r2SCAN gives hexagonal Ti2Pt2InAl (P-6m2) an indium 5p occupation number per atom of 2.5, an occupied In 5p band centre relative to E_F of -3.63 eV, an aluminum 3p occupation number per atom of 2.5 and an occupied Al 3p band centre relative to E_F of -3.49 eV.
r2SCAN predicts that tetragonal Sc5HfAg4 (P4/mmm) has an average net Bader charge per Sc atom of 1.45 e, an average net Bader charge per Hf atom of -1.12 e and an average net Bader charge per Ag atom of -1.54 e.
r2SCAN predicts that monoclinic NaTi5Se8 (C2/m) has a C11 of 82.6 GPa, a C12 of 21.4 GPa, a C13 of 41.0 GPa, a C22 of 119 GPa, a C23 of 24.7 GPa and a C33 of 82.0 GPa.
r2SCAN+U+rVV10 gives triclinic CuH10As4O16 (P-1) a copper 3d occupation number per atom of 9.2, a normalized first moment of the occupied Cu 3d projected density of states about the VBM of -2.76 eV, a hydrogen 1s occupation number per atom of 0.3, a normalized first moment of the occupied H 1s projected density of states about the VBM of -6.83 eV, an arsenic 4s occupation number per atom of 0.6 and a normalized first moment of the occupied As 4s projected density of states about the VBM of -9.43 eV.